Computed values

RuPdSrGe₂ in #119, neutral vacancy on the Ge sublattice, 25-atom cell
functional: r2SCAN meta-GGA
N(E) within ~0.4 eV of E_F: 0.441 states/eV per atom

Fe₃MnNi₄ in #139
functional: HSE06 hybrid DFT
computed band gap: 0.00 eV

In₄GaBP₆ in #8
functional: r2SCAN meta-GGA
mean atomic volume: 22.1 Å^3/atom

InLa, (110) film, about 14 Å thick
functional: r2SCAN meta-GGA
E_vac − E_F: 3.08 eV